An O atom (bonded to 2 Ga and 1 Zn; 3.50 Å from the defect) at an O vacancy holding two H (charge 0; as two H on metals; the missing O was bonded to 3 In and 1 Ga; nearest metals Ga at 1.9 Å, In at 2.3 Å, In at 2.4 Å, In at 2.8 Å and In at 3.6 Å) in low-density amorphous InGaZnO4 (5.53 g/cm³) was studied in HSE06 on r2SCAN geometries (remark: such values missed their lab check; a learned potential made the glass; includes a lasting rearrangement of the glass), where its electric quadrupole coupling constant C_Q of the O-17 nucleus equals 5.06 MHz.